{"compound": "K2Pd(SO4)2", "space_group": "P-1", "system": "at a temperature of 300 K", "method": "r2SCAN", "upper cut-off frequency enclosing 50% of the integrated spectral thermal conductivity κ(ω) for 100 nm grains [1/cm]": 48}
{"compound": "La7Pt3", "space_group": "P63mc", "method": "r2SCAN", "EFG tensor eigenvalue Vzz for Pt [×10²¹ V/m²]": 26.2, "EFG asymmetry parameter η at the Pt site": 0.72}
{"compound": "BaSrAuIn intermetallic", "space_group": "Amm2", "system": "197Au nuclear gamma resonance (NGR) spectrum", "method": "r2SCAN", "nuclear quadrupole splitting of Au [mm/s]": 3.91, "EFG tensor eigenvalue Vzz for Au [×10²¹ V/m²]": 33.6, "EFG asymmetry parameter η at the Au site": 0.78}
{"compound": "ZrVIr", "space_group": "Imma", "method": "r2SCAN", "EFG tensor eigenvalue Vzz for Ir [×10²¹ V/m²]": -10.6, "EFG asymmetry parameter η at the Ir site": 0.66, "absolute value of the nuclear quadrupole coupling constant of iridium [MHz]": 209, "highest zero-field quadrupole resonance frequency of the Ir nuclei [MHz]": 112}
{"compound": "NbAs(001) [I41md]/Ca2ZnN2(001) [I4/mmm] junction", "method": "r2SCAN+rVV10", "interface dipole potential step ΔV [eV]": 2.85}
{"compound": "MgCN2 (magnesium cyanamide)", "space_group": "I-42d", "system": "at a temperature of 300 K", "method": "r2SCAN", "100 × τ_4ph⁻¹/τ_total⁻¹ for heat-carrying modes": 6, "percentage of lattice thermal conductivity from wave-like tunnelling": 9}
{"compound": "SrAuSbSe3", "space_group": "P21/m", "system": "197Au nuclear gamma resonance (NGR) spectrum", "method": "r2SCAN+rVV10", "nuclear quadrupole splitting of Au [mm/s]": 3.26, "EFG tensor eigenvalue Vzz for Au [×10²¹ V/m²]": 30.2, "EFG asymmetry parameter η at the Au site": 0.30}
{"compound": "BAs(111)B [F-43m]/MoTe2(0001) [P63/mmc] junction", "method": "r2SCAN+rVV10", "interface dipole potential step ΔV [eV]": 0.63}